[ωB97X-D3(BJ)] gaseous Ag(MeCp)⁻, doublet, anion of: (methylcyclopentadienyl)silver: ZPE = 2.957 eV
[ωB97X-D3(BJ)] gaseous SnCl4(thf)⁺, doublet, in loosely held pieces, cation of: tetrachloro(tetrahydrofuran)tin: ZPE = 3.274 eV
[ωB97X-D3(BJ)] gaseous TaCl2Br3⁺, doublet, rearranged, cation of: tribromodichlorotantalum: ZPE = 0.150 eV, min. harmonic vib. freq. = 6 1/cm, highest harmonic vibrational frequency = 457 1/cm
[ωB97X-D3(BJ)] gaseous AlH2(iPr)⁻, doublet, anion of: dihydrido(isopropyl)aluminium: ZPE = 2.834 eV
[ωB97X-D3(BJ)] gaseous CaBr2⁻, doublet, anion of: calcium dibromide: ZPE = 0.034 eV
[ωB97X-D3(BJ)] gaseous Bi(SiH3), name: (silyl)bismuth: ZPE = 0.664 eV, min. harmonic vib. freq. = 309 1/cm, highest harmonic vibrational frequency = 2233 1/cm
[ωB97X-D3(BJ)] gaseous TiCl3(SMe)⁻, doublet, anion of: trichloro(methanethiolato)titanium: ZPE = 1.158 eV
[ωB97X-D3(BJ)] gaseous GeCl3(NSi2H6)⁺, doublet, cation of: trichloro(disilylamino)germane: ZPE = 1.663 eV